DFT results

Calculations on a (1 0 1)-oriented Hf₄Ca₄O₁₁ surface [Pm] with r2SCAN (remark: may be polar) yield a surface energy σ of 1.36 J m⁻².

Calculations on a (1 1 1)-oriented IrV₆Si surface [F4₁32] with r2SCAN yield a surface energy σ of 3.10 J m⁻².

Calculations on a (1 0 1)-oriented ordered Mg₀.₅Hg₀.₅SnP₂ surface [I-4] with r2SCAN+rVV10 (remark: may be polar) yield a surface energy σ of 0.88 J m⁻².

Calculations on a (12-31)-oriented Ta₂ScO₆ surface [P321] with r2SCAN yield a surface energy σ of 1.26 J m⁻².

Calculations on a (10-11)-oriented ordered Mg₀.₂Zn₀.₈O surface [P3m1] with r2SCAN (remark: may be polar) yield a surface energy σ of 1.40 J m⁻².

Calculations on a (11-22)-oriented Sn₃Zr₅N surface [P6₃/mcm] with r2SCAN yield a surface energy σ of 1.47 J m⁻².

With r2SCAN+rVV10, we obtain for a (0 1 0)-oriented GaZr₃O surface [Cmcm] a surface energy σ of 1.87 J m⁻².

Calculations on the (10-1) surface of Ga16Te8Se31S [Cm] with r2SCAN yield a surface energy σ of 0.23 J m⁻².

With r2SCAN, we obtain for a (1 0 0)-oriented Ir₂Sr₃O₇ surface [P2/c] a surface energy σ of 0.64 J m⁻².

Calculations on a (2 1 1)-oriented SnGa₄Sb₂Te surface [I-42m] with r2SCAN yield a surface energy σ of 0.55 J m⁻².

With LDA, we obtain for a (1 1 1)-oriented C15 V₂Ta surface a surface energy σ of 3.12 J m⁻².

With r2SCAN, we obtain for a (1 1 1)-oriented In₃La surface [Pm-3m] a surface energy σ of 0.74 J m⁻².

With r2SCAN, we obtain for the (210) surface of Fe3Si [Fm-3m] a surface energy σ of 2.26 J m⁻².

Calculations on a (01-15)-oriented Co₁₇Zr₂ surface [R-3m] with r2SCAN yield a surface energy σ of 2.53 J m⁻².

With r2SCAN, we obtain for a (0 0 1)-oriented Ir₆Y₁₇SbO₃₆ surface [P1] a surface energy σ of 1.15 J m⁻².

With r2SCAN, we obtain for a (0 0 1)-oriented CuTi₃ surface [P4/mmm] a surface energy σ of 1.98 J m⁻².